| compound | symmetry | case | method | volume [A^3/atom] |
|---|---|---|---|---|
| Li2PdI6 | I4/mmm | at 1.5 GPa | MACE-MPA-0 (machine-learned potential) | 33.6 |